{"formula": "dissociative electron attachment to gas-phase SbCl2(NCO) yielding SbCl(NCO)⁻ + Cl", "xc": "PBE0-D3(BJ)//ωB97X-D3(BJ)", "remark": "not checked against measurements", "minimum energy thermochemically required for the reaction at 0 K [eV]": 1.49}
{"formula": "electron-induced dipolar dissociation (DD) of an isolated As(SiH3) molecule into [SiH3]⁺ and As⁻", "xc": "CCSD(T)//ωB97X-D3(BJ)", "remark": "not checked against measurements", "minimum energy thermochemically required for the reaction at 0 K [eV]": 9.69}
{"formula": "gas-phase dissociative ionization e⁻ + W(C2Me2)(CO)4 → W(C2Me2)(CO)3 + CO⁺ + 2 e⁻", "case": "C2Me2: 2-butyne", "xc": "r2SCAN-D4//ωB97X-D3(BJ)", "remark": "not checked against measurements", "minimum energy thermochemically required for the reaction at 0 K [eV]": 15.87}
{"formula": "the gas-phase ion-pair formation e⁻ + ZrCl → Zr⁺ + Cl⁻ + e⁻", "xc": "CCSD(T)//ωB97X-D3(BJ)", "remark": "not checked against measurements; a ground state's spin is unsure; an atom's spin-orbit lowering may be too small", "minimum energy thermochemically required for the reaction at 0 K [eV]": 7.58}
{"formula": "gas-phase dissociative ionization e⁻ + GeMe(vinyl) → GeMe + C2H3⁺ + 2 e⁻", "xc": "PBE0-D3(BJ)//ωB97X-D3(BJ)", "remark": "not checked against measurements", "minimum energy thermochemically required for the reaction at 0 K [eV]": 11.82}
{"formula": "gas-phase dissociative ionization e⁻ + InMe3(CO) → InMe2(CO)⁺ + CH3 + 2 e⁻", "xc": "CCSD(T)//ωB97X-D3(BJ)", "remark": "not checked against measurements", "minimum energy thermochemically required for the reaction at 0 K [eV]": 8.38}
{"formula": "gas-phase dissociative ionization e⁻ + NEt2 → CH3CHNCH2CH3 + H⁺ + 2 e⁻", "case": "parent molecule: diethylaminyl radical", "xc": "CCSD(T)//ωB97X-D3(BJ)", "remark": "not checked against measurements", "minimum energy thermochemically required for the reaction at 0 K [eV]": 14.82}
{"formula": "reaction GeF2Br(g) + e⁻ → GeFBr(g) + F⁻(g)", "xc": "B2GP-PLYP-D3(BJ)//ωB97X-D3(BJ)", "remark": "not checked against measurements", "minimum energy thermochemically required for the reaction at 0 K [eV]": -0.24}
{"formula": "Zn(SiH3) + H⁺ + 2e⁻ channel in the electron ionization of gas-phase ZnH(SiH3)", "xc": "PBE0-D3(BJ)//ωB97X-D3(BJ)", "remark": "not checked against measurements", "minimum energy thermochemically required for the reaction at 0 K [eV]": 16.71}
{"formula": "gas-phase dissociative electron attachment e⁻ + BBr3(OMe2) → BBr2(OMe2)⁻ (as loosely held pieces) + Br", "xc": "PBE0-D3(BJ)//ωB97X-D3(BJ)", "remark": "not checked against measurements", "minimum energy thermochemically required for the reaction at 0 K [eV]": 3.03}
{"formula": "reaction GeCl2(PH3)(g) + e⁻ → GeCl(PH3)(g) + Cl⁻(g)", "xc": "r2SCAN-D4//ωB97X-D3(BJ)", "remark": "not checked against measurements", "minimum energy thermochemically required for the reaction at 0 K [eV]": 0.30}
{"formula": "gas-phase dissociative ionization e⁻ + Si(nPr)F2 → Si(nPr)F⁺ + F + 2 e⁻", "xc": "r2SCAN-D4//ωB97X-D3(BJ)", "remark": "not checked against measurements", "minimum energy thermochemically required for the reaction at 0 K [eV]": 13.44}
{"formula": "gas-phase dissociative electron attachment e⁻ + Ru(C2Me2)(CO)3 → Ru(C2Me2)(CO)2⁻ + CO", "case": "C2Me2: 2-butyne", "xc": "PBE0-D3(BJ)//ωB97X-D3(BJ)", "remark": "not checked against measurements", "minimum energy thermochemically required for the reaction at 0 K [eV]": 0.27}
{"formula": "electron-induced cleavage of a free Ru(CO)4(PH3) molecule into neutral Ru(CO)3(PH3), the CO⁺ fragment ion and 2 outgoing electrons", "xc": "r2SCAN-D4//ωB97X-D3(BJ)", "remark": "not checked against measurements", "minimum energy thermochemically required for the reaction at 0 K [eV]": 15.37}
{"formula": "gas-phase ion-pair formation e⁻ + MoO2Cl2(NHMe2) → MoOCl2(NHMe2)⁺ + O⁻ + e⁻", "xc": "PBE0-D3(BJ)//ωB97X-D3(BJ)", "remark": "not checked against measurements", "minimum energy thermochemically required for the reaction at 0 K [eV]": 11.19}
{"formula": "gas-phase dissociative electron attachment e⁻ + GeMe(NH2) → GeMe + NH2⁻", "xc": "r2SCAN-D4//ωB97X-D3(BJ)", "remark": "not checked against measurements", "minimum energy thermochemically required for the reaction at 0 K [eV]": 3.12}
{"formula": "gas-phase dissociative ionization e⁻ + Mo(MeCp)(CO)2(NO) → Mo(MeCp)(CO)2 + NO⁺ + 2 e⁻", "xc": "ωB97M-V//ωB97X-D3(BJ)", "remark": "not checked against measurements; far from the other functionals", "minimum energy thermochemically required for the reaction at 0 K [eV]": 12.44}
{"formula": "gas-phase dissociative electron attachment e⁻ + AsH2(OtBu) → AsH2⁻ + OtBu", "xc": "PBE0-D3(BJ)//ωB97X-D3(BJ)", "remark": "not checked against measurements", "minimum energy thermochemically required for the reaction at 0 K [eV]": 1.50}
{"formula": "the gas-phase dissociative ionization e⁻ + RuMe2 → RuMe + CH3⁺ + 2 e⁻", "xc": "CCSD(T)//ωB97X-D3(BJ)", "remark": "not checked against measurements", "minimum energy thermochemically required for the reaction at 0 K [eV]": 12.13}
{"formula": "polar dissociation of an isolated ZrOBr2 molecule to ZrOBr⁺ and Br⁻ by electron impact", "xc": "ωB97M-V//ωB97X-D3(BJ)", "remark": "not checked against measurements", "minimum energy thermochemically required for the reaction at 0 K [eV]": 8.27}
{"formula": "the gas-phase dissociative electron attachment e⁻ + Zn(NCO)2 → Zn(NCO) + NCO⁻", "xc": "CCSD(T)//ωB97X-D3(BJ)", "remark": "not checked against measurements", "minimum energy thermochemically required for the reaction at 0 K [eV]": 1.01}
{"formula": "process e⁻ + Mo(CO)2(N2) → Mo(CO)2⁻ + N2 (DEA, gas phase)", "xc": "B2GP-PLYP-D3(BJ)//ωB97X-D3(BJ)", "remark": "not checked against measurements", "minimum energy thermochemically required for the reaction at 0 K [eV]": 0.12}
{"formula": "reaction Si(GeH3)Cl3(g) + e⁻ → Si(GeH3)Cl2(g) + Cl⁻(g)", "xc": "CCSD(T)//ωB97X-D3(BJ)", "remark": "not checked against measurements", "minimum energy thermochemically required for the reaction at 0 K [eV]": 1.08}
{"formula": "dissociative electron attachment to gas-phase PbF3 yielding PbF2⁻ + F", "xc": "ωB97M-V//ωB97X-D3(BJ)", "remark": "not checked against measurements", "minimum energy thermochemically required for the reaction at 0 K [eV]": 0.17}